[transition-state theory with Eckart tunneling on ωB97M-V//ωB97X-D3(BJ)] the gas-phase protolysis MoH2(EtCp)2 + HCOOH → MoH(EtCp)2(HCOO) + H2 (remark: this method missed its lab check on rates): log10 k at 100 °C (high-pressure limit, k in cm³ molecule⁻¹ s⁻¹) = -33.8, log10 k at 200 °C (high-pressure limit, k in cm³ molecule⁻¹ s⁻¹) = -29.7, log10 k at 300 °C (high-pressure limit, k in cm³ molecule⁻¹ s⁻¹) = -27.0, log10 k at 400 °C (high-pressure limit, k in cm³ molecule⁻¹ s⁻¹) = -25.1